ωB97M-V//ωB97X-D3(BJ) gives the THF-ligated WOCl4 losing atomic O in the gas phase to form WCl4(thf) (thf: tetrahydrofuran) (remark: not checked against measurements) a bond cleavage energy at 0 K of 5.64 eV.
rev-vdW-DF2 predicts that an ordered monolayer of the phosphonic acid C18H39O3P (R-PO(OH)2 → RPO3H* + ½ H2, R = octadecyl) on bare (0001)-oriented titanium surface (molecular coverage 3.37 nm⁻², 1 per periodic cell) (remark: r2SCAN+rVV10's magnetism here may be an artefact; a packing with broken molecules is lower, so the layer may not last; without spin, though the layer may be magnetic) has a tail gauche bond count of 0 per cell, a mean number of surface anchoring bonds of 4 per molecule and an average O(molecule)–Ti(surface) bond distance of 2.20 Å.
RPBE//r2SCAN+rVV10 gives the etch step Cl(g) → Cl (on its neighbour Si), with none of the surface's bonds parted (the first reaction of Cl• near the Si-Si back bond of (*O)(*Si)(*SiCl)SiCl; O inserted in one of its back bonds) on Si(100)-(2×1) passivated with one Cl per dimer atom (two per dimer) (simulation cell with a 1.18 nm² cross-section parallel to the surface) (remark: not checked against measurements; a structure isn't fully relaxed; its electronic state is in doubt; without the halogen atom's spin-orbit coupling) a ΔE_rxn (separated reactants → product) of -0.85 eV.
HSE06 on r2SCAN geometries gives an O atom (bonded to 3 Ga at 1.84 to 2.01 Å) in amorphous Ga2O3 (defect-free, quenched sample 7) (remark: such values missed their lab check; a learned potential made the glass) a ¹⁷O NMR quadrupolar coupling parameter C_Q of 6.84 MHz.
harmonic transition-state theory on r2SCAN+rVV10//rev-vdW-DF2 predicts that the dissociation of SiH3CH3* into SiH2CH3* and H* on the Si-terminated C54 TiSi2(111) surface precovered with 15.4 F atoms/nm² (1.36 nm² of surface per periodic cell) (remark: the same calculation in rev-vdW-DF2 missed its lab check on clean surfaces' barriers; the surface itself rearranges; the layer rearranges into a lower form than its reference; the layer has a lower arrangement that the search missed; counts from the reactant's rearranged layer; the top may be too high, as its layer is in a higher form than the reactant's; may include a further rebuilding of the surface) has a log10(k_f/s⁻¹) at 200 °C of -11.6, a log10(k_f/s⁻¹) at 300 °C of -7.7 and a log10(k_f/s⁻¹) at 400 °C of -5.0.
DFT-r2SCAN predicts that an O atom (bonded to 1 In, 1 Ga and 1 Zn; 2.72 Å from the defect) at an O vacancy holding one H (charge +1; as H on metal; the missing O was bonded to 1 In and 2 Ga; nearest metals Ga at 2.0 Å, In at 2.1 Å, Ga at 2.2 Å, Ga at 3.1 Å and In at 3.6 Å) in amorphous mixed oxide of indium, gallium and zinc in the atomic proportions 1:4:1 (remark: not checked against measurements; a learned potential made the glass; without the cell's charged background, about 0.2 eV higher per unit of positive charge; with the core hole its sign may differ) has an O 1s binding energy shift in the initial-state approximation, relative to the O mean in the pristine film of -0.14 eV and an initial-state O 1s core-level shift (CLS) from the same atom's binding energy in the pristine structure of 0.04 eV.
r2SCAN+rVV10 predicts that HCl/GeO2(110) (rutile, 5.6 molecules nm⁻² adsorbed on the clean surface) (simulation cell with a 1.07 nm² cross-section parallel to the surface) (remark: sensitive to the slab's thickness) has an initial-state mean Bader charge of the surface germanium atoms that go on to bond 1 added Cl of 2.53 e, a q_Ge from Bader analysis, averaged over surface Ge with 1 bonded added Cl, after modification of 2.48 e, a mean d(Ge–O) of intact back bonds, pre-modification, surface Ge receiving 1 added Cl of 1.852 Å and a mean Ge–O back-bond length after modification, intact back bonds of surface Ge bonded to 1 added Cl of 1.905 Å.
HSE06 on r2SCAN geometries gives an O atom (bonded to 3 Ga; 2.69 Å from the defect) at an O vacancy holding two H (charge +2; as one H on metal and a hydroxyl; the missing O was bonded to 2 Ga; nearest metals Ga at 1.8 Å, Ga at 2.0 Å, Ga at 2.7 Å, In at 3.3 Å and In at 3.5 Å) in amorphous indium-gallium oxide (1:2 In:Ga) (remark: such values missed their lab check; a learned potential made the glass) a ¹⁷O NMR quadrupolar coupling parameter C_Q of 5.98 MHz.